Formula & Symmetry & Theory & Formation enthalpy [eV atom⁻¹] \\
\hline
SnGa₄As₂Se & No. 121 & r2SCAN+rVV10 & -0.33 \\
Hf3CS3 & P21/m & DFT (r2SCAN) & -1.63 \\
scheelite-type ZrGeO₄ & - & r2SCANh & -2.83 \\
Sc₄ZnN₃ & No. 194 & DFT (r2SCAN) & -1.67 \\
Cd3BeS4 & Pmn21 & r2SCAN+rVV10 & -0.88 \\
Ag₂Rb₃F₆ & No. 139 & DFT (r2SCAN) & -2.19 \\
Hg₂SiSe₄ & No. 121 & hybrid DFT (HSE06) & -0.41 \\
CdCu₂SiSe₂S₂ & No. 5 & DFT (r2SCAN) & -0.56 \\
Al₄AuCeGe₂ & No. 166 & DFT (r2SCAN) & -0.52 \\
Zn3Mo2O9 & P21/m & r2SCANh & -1.92 \\
Zn₅Pd₃ & No. 123 & DFT (PBEsol) & -0.43 \\
Sn2Te3 & P4/nmm & r2SCAN+rVV10 & -0.22 \\
monoclinic NbErO₄ & - & DFT (r2SCAN) & -3.50 \\
Hf₂BC & No. 63 & DFT (r2SCAN) & -0.95 \\
MoLi₅O₅ & No. 12 & DFT (r2SCAN) & -2.15 \\
InPd₃Sr₂ & No. 166 & DFT (r2SCAN) & -0.69 \\
Ta₂Zn₃O₈ & No. 15 & DFT (r2SCAN) & -2.44 \\
SnLa₂Se & No. 166 & DFT (r2SCAN) & -1.57 \\
SrGa₂Se₄O₁₂ & No. 2 & DFT (r2SCAN) & -1.49 \\
NiSeO4 & Cmcm & r2SCAN+U & -0.99 \\
Al₅CuS₈ & No. 111 & DFT (r2SCAN) & -1.15 \\
GaInP₂S₈ & No. 16 & r2SCAN+rVV10 & -0.43 \\
W₂CuGdO₈ & No. 2 & r2SCAN+U & -2.39 \\
AlTa2O6 & P42/mnm & DFT (r2SCAN) & -3.07 \\
Sr3Ru2O7 & I4/mmm & DFT (r2SCAN) & -2.24 \\
Cu₈Si & No. 139 & optB86b-vdW & -0.03 \\
BeHgS₂ & No. 122 & hybrid DFT (HSE06) & -0.68 \\
Sr3LuIrO6 & R-3c & DFT (r2SCAN) & -2.77 \\
Al₃MgNa & No. 119 & DFT (r2SCAN) & 0.07 \\
OsCaSi₂ & No. 63 & DFT (r2SCAN) & -0.46 \\
Y3Ga5O12 & Ia-3d & r2SCAN0 & -2.88 \\
Ta₂Ca₄O₉ & No. 165 & DFT (r2SCAN) & -3.33 \\